Computed values

ωB97M-V//ωB97X-D3(BJ) gives gaseous HfF4(AsH3) (name: (arsine)tetrafluorohafnium) (remark: not checked against measurements) a first vertical ionization energy of 11.46 eV, an adiabatic ionization energy (cation is a weakly bound complex of fragments) of 9.61 eV, an adiabatic electron affinity (EA_a) of 0.22 eV and a vertical detachment energy of the anion of 1.43 eV.